When Al5P4Sb in Imm2 is calculated with HSE06, the calculated band gap is 1.2 eV. We ran HSEsol on SrC₂ in C2/m and found that its calculated band gap is 3.6 eV. When SnSi₉ in I4̄ is calculated with PBEsol, the calculated band gap is 0.5 eV. We ran HSE06 on Ba2CaSrNb2O9 in P-3m1 and found that its calculated band gap is 4.5 eV. We ran B1WC on Pb₄CdSnS₆ in P3̄m1 and found that its calculated band gap is 0.9 eV. We ran M08-HX on Zn₅NiO₆ in C2/m (+1.5% shear, axes [100] and [010]) and found that its calculated band gap is 6.8 eV. We ran HISS on Mg₅Se₂Te₃ in R3m and found that its calculated band gap is 3.0 eV. We ran N12 on SrPbP in P4/nmm (external pressure of 1.5 GPa) and found that its calculated band gap is 0.0 eV. We ran vdW-DF-cx on PtNiRu₂ in P4/mmm and found that its calculated band gap is 0.0 eV. We ran LDA on GeSe in Cmc21 and found that its calculated band gap is 0.0 eV. Experiment gives GeSe (orthorhombic) a band gap of 1.2 eV (approximate value). We ran HISS on In₃Al₃NP₅ in P3m1 (external pressure of 3 GPa) and found that its calculated band gap is 0.7 eV. We ran B3LYP on MgCd₂Hg₂Te₅ in R3m (+1% equibiaxial strain in (0001)) (remark: doubtful: the k-mesh, or the interpolation on it, may be too coarse) and found that its calculated band gap is 0.9 eV.